| formula | system | theory | remark | initial-state O 1s binding-energy shift (relative to its element's mean in the defect-free film) [eV] | initial-state O 1s binding-energy shift (relative to the same atom without the defect) [eV] |
|---|---|---|---|---|---|
| amorphous phase of InGaZnO4 (3 K/ps quench) | O atom (bonded to 1 In, 1 Ga and 2 Zn; 2.82 Å from the defect) (the higher in shift of 2 such) at an O vacancy with one H 3.7 Å away (charge -1; as H on metal; the missing O was bonded to 1 In, 1 Ga and 2 Zn; the metals nearest to the vacant site are Ga at 1.2 Å, Ga at 1.7 Å, Ga at 2.8 Å, Zn at 3.0 Å and In at 3.3 Å) | DFT (r2SCAN) | not checked against measurements; a learned potential made the glass; it may ionize in a larger cell; metals trap two of the electrons, and in HSE06 such forms are almost never as stable as charge +1; without the cell's charged background, about 0.2 eV higher per unit of positive charge; with the core hole its sign may differ | 0.02 | -0.44 |
| amorphous In-Ga-Zn oxide (In:Ga:Zn = 2:1:3) | O atom (bonded to 1 In, 1 Ga and 1 Zn; 2.93 Å from the defect) at an O vacancy holding two H (charge 0; as two H on metals; the missing O was bonded to 2 In and 2 Zn; nearest metals In at 2.2 Å, In at 2.2 Å, Zn at 2.4 Å, Zn at 3.1 Å and Zn at 3.1 Å) | DFT (r2SCAN) | not checked against measurements; a learned potential made the glass; with the core hole its sign may differ | -0.38 | -0.05 |